Simulation summary

Cs$_3$Sc$_3$NpS$_8$ in No. 166; r2SCAN+rVV10; sizes of spin moments (with spin-orbit coupling, Np) 2.76 μB
CoIr2 in C2/m; r2SCAN; sizes of spin moments (with spin-orbit coupling, Co) 2.03 μB; sizes of spin moments (with spin-orbit coupling, Ir) 0.29 μB
Rb$_3$NpCl$_7$ in No. 8; r2SCAN+rVV10; sizes of spin moments (with spin-orbit coupling, Np) 2.73 μB; net spin moment (with spin-orbit coupling) 2.87 μB per formula unit
Sc$_4$TiSb$_5$ in No. 139; r2SCAN; sizes of spin moments (with spin-orbit coupling, Ti) 0.60 μB
Ba$_3$ZnRuIrO$_9$ in No. 164; r2SCAN; sizes of spin moments (with spin-orbit coupling, Ru) 1.39 μB; sizes of spin moments (with spin-orbit coupling, Ir) 0.61 μB
K$_3$Ce$_2$PuSe$_6$ in No. 12; r2SCAN+rVV10; sizes of spin moments (with spin-orbit coupling, Ce) 1.01 μB; sizes of spin moments (with spin-orbit coupling, Pu) 4.65 μB; net spin moment (with spin-orbit coupling) 6.84 μB per formula unit
CeU$_2$S$_5$ in No. 33; r2SCAN; sizes of spin moments (with spin-orbit coupling, Ce) 1.01 μB; net spin moment (with spin-orbit coupling) 5.76 μB per formula unit
V$_2$MnIr in No. 216; r2SCAN; sizes of spin moments (with spin-orbit coupling, Mn) 3.48 μB; net spin moment (with spin-orbit coupling) 1.99 μB per formula unit
TaFe in No. 221; r2SCAN; sizes of spin moments (with spin-orbit coupling, Ta) 0.30 μB; sizes of spin moments (with spin-orbit coupling, Fe) 1.60 μB; net spin moment (with spin-orbit coupling) 1.00 μB per formula unit
β-Tl$_4$CrI$_6$; r2SCAN+U+rVV10; sizes of spin moments (with spin-orbit coupling, Cr) 3.74 μB
CoThI in No. 164; r2SCAN+rVV10; sizes of spin moments (with spin-orbit coupling, Co) 0.62 μB
Ti$_3$Ta$_3$B$_4$ in No. 38; r2SCAN; sizes of spin moments (with spin-orbit coupling, Ti) 0.15 μB; net spin moment (with spin-orbit coupling) 0.86 μB per formula unit
GdAgW$_2$O$_8$ in No. 12; r2SCAN; sizes of spin moments (with spin-orbit coupling, Gd) 6.85 μB; net spin moment (with spin-orbit coupling) 6.97 μB per formula unit
HfCo5 in Cmmm; r2SCAN; sizes of spin moments (with spin-orbit coupling, Hf) 0.28 μB; net spin moment (with spin-orbit coupling) 6.93 μB per formula unit
Ti$_8$CoSb$_2$ in No. 12; r2SCAN; sizes of spin moments (with spin-orbit coupling, Co) 1.48 μB
NpPt3 in P63/mmc; r2SCAN; sizes of spin moments (with spin-orbit coupling, Np) 2.83 μB; net spin moment (with spin-orbit coupling) 0.07 μB per formula unit